Simulation summary

Within PBEsol ΔSCF on r2SCAN+rVV10 geometries, a C atom (in C2H5Ga; bonded to 3 H and C) of the adsorbed product of the step O-H* + O-GaEt2* → (O)2GaEt* + C2H6 (earlier: GaEt3 binds at O-H and loses Et as C2H6) on a-SiO₂ (4.1 OH/nm²) (at a coverage of 0.69/nm²) (remark: not checked against measurements; one small patch, and a learned potential made the glass; the surface is metastable, as it has a lower form; the product may have lower forms) is found to have a core-level C 1s binding-energy shift (relative to C bonded to 3 H and C in gaseous GaEt3) of 0.14 eV.
Within DFT (r2SCAN), the (012) twin boundary of monoclinic ZrO₂ (remark: not checked against measurements) is found to have a work of cleaving the perfect crystal on the boundary's planes of 3.40 J/m².